Within r²SCAN, LaCa3N3 (space group Pm-3m) is found to have a largest atomic moment of 0.32 μB, a magnetisation of 0.16 T, a size of the spin polarisation at Fermi level of 6 % and a lead of parallel spins over the best other order of 4 meV per magnetic atom.
Within r2SCAN+U, Co5F12 (space group P2/m) (remark: the magnetic order is undecided) is found to have a net moment of 0.06 μB per atom.
Within r2SCAN+rVV10, AgNa3O2 (space group R-3c) is found to have a net moment of 0.00 μB per atom.
Within r2SCAN+rVV10, NdKTe4 (space group P4/nbm) is found to have a density of 5.52 g/cm³ and an energy above competing phases of -4 meV/atom.